First-principles data

Compound	Space group	Theory	Electronic density of states N(E_F) with SO coupling [per eV per atom]
Y₅Sb₄Te	I4/mmm	r2SCAN+rVV10	0.21